tetragonal Ge₂NY₄ [I4/mmm] / r2SCAN+rVV10 / heat of formation -1.2 eV per atom
monoclinic ordered Mg₀.₁₂₅Zn₀.₈₇₅Se₀.₁₂₅Te₀.₈₇₅ [Cm], neutral Teᵢ defect, 32-atom cell / hybrid DFT (HSE06) / calculated max. energy gap near E_F 1.497 eV / calculated HOMO-LUMO gap 1.497 eV